Simulation summary

the intermediate in the aqueous cleavage of the Si-Si bond of SiH2(SiH3)-SiH3 (a cluster model of silicon) by water (helped by F⁻), 3 further explicit waters, etchant at 1 mol/L, direct path with no adduct; at this point: with the bond broken and a new group on the center by ωB97M-V/SMD//B3LYP-D4 => WBI(Si–Si_leaving) 0.03, central Si atomic charge (IAO) 0.84 e, IAO partial charge of the leaving silicon atom -0.24 e, bond order (Wiberg) of the new Si–O linkage 0.75
first transition state in the aqueous oxidation of the Si-Si bond of Si(OH)F-Si on an edge of a ten-atom cage cut from silicon and capped with H, as on a (100) face (a cluster model of silicon) by peracetic acid, 3 further explicit waters, etchant at 1 mol/L, multistep oxidation; at this point: Si-O forms and H transfer by ωB97M-V/SMD//B3LYP-D4 => WBI(Si–Si_leaving) 0.90, central Si atomic charge (IAO) 1.15 e, IAO partial charge of the leaving silicon atom -0.03 e, Si-O Wiberg bond order (forming bond) 0.24
aqueous SiH2(OH)-SiH2OH, before any attack on the bond shown by the dash by ωB97M-V/SMD//B3LYP-D4 => WBI(Si–Si_leaving) 0.94, central Si atomic charge (IAO) 0.86 e, IAO partial charge of the leaving silicon atom 0.82 e, highest occupied MO energy -9.761 eV, lowest virtual orbital energy εL (possibly a diffuse state) 0.737 eV
second transition state in the aqueous cleavage of the Si-Si bond of Si(OH)3-SiH3 (a cluster model of silicon) by F⁻ with NH4⁺, 3 further explicit waters, etchant at 1 mol/L, its parts already together, associative path; at this point: Si-Si breaks by ωB97M-V/SMD//B3LYP-D4 => WBI(Si–Si_leaving) 0.27, central Si atomic charge (IAO) 1.89 e, IAO partial charge of the leaving silicon atom -0.24 e
first intermediate in the aqueous oxidation of the Si-Si bond of Si(SiH3)3-SiH3 (a cluster model of silicon) by HO2⁻, 3 further explicit waters, etchant at 1 mol/L, multistep oxidation; at this point: with the bond whole by ωB97M-V/SMD//B3LYP-D4 => WBI(Si–Si_leaving) 0.93, central Si atomic charge (IAO) -0.20 e, IAO partial charge of the leaving silicon atom 0.55 e
first transition state in the aqueous cleavage of the Si-Si bond of SiH(NH2)2-SiH3 (a cluster model of silicon-rich nitride) by OH⁻, 3 further explicit waters, etchant at 1 mol/L, associative path; at this point: Si-O forms by ωB97M-V/SMD//B3LYP-D4 => WBI(Si–Si_leaving) 0.94, central Si atomic charge (IAO) 1.09 e, IAO partial charge of the leaving silicon atom 0.33 e, Si-O Wiberg bond order (forming bond) 0.08
the first transition state in the aqueous cleavage of the Si-Si bond of Si(OSiH3)2(SiH3)-SiH3 (a cluster model of silicon under its native oxide) by water, 3 further explicit waters, in pure water, direct path with no adduct; at this point: Si-O forms, Si-Si breaks and H transfer by ωB97M-V/SMD//B3LYP-D4 => WBI(Si–Si_leaving) 0.19, central Si atomic charge (IAO) 1.43 e, IAO partial charge of the leaving silicon atom -0.22 e, Si-O Wiberg bond order (forming bond) 0.59
the transition state in the aqueous oxidation of the Si-Si bond of SiH3-SiH3 (a cluster model of silicon) by H2SO5, 3 further explicit waters, etchant at 1 mol/L, its parts already together, one-step oxidation; at this point: 2 Si-O bonds form, Si-Si breaks, O-O breaks and 2 H transfers by ωB97M-V/SMD//B3LYP-D4 => WBI(Si–Si_leaving) 0.77, central Si atomic charge (IAO) 0.55 e, IAO partial charge of the leaving silicon atom 0.41 e, Si-O Wiberg bond order (forming bond) 0.30